* an O vacancy with added 2 H near the interface of amorphous HfO2 on amorphous SiO2, 0.3 Å into the amorphous HfO2 from interface 1: HSE (remark: one site in one model; the passivant doesn't stay bonded at the defect; this method missed its lab check) isotropic HFCC (177Hf) of the atom with the largest spin population, charge state +3 106.8 MHz